{"compound": "As substituting for Si at the Σ5 (210)[001] symmetric tilt grain boundary in diamond-cubic Si", "system": "charge 0e, solute coverage 1/0.99 nm⁻²", "method": "DFT (PBEsol)", "remark": "not checked against measurements; a carrier is delocalized, so it depends on the cell's size", "E_seg,min (from a bulk Si substitutional site, negative if bound) [eV]": -0.09}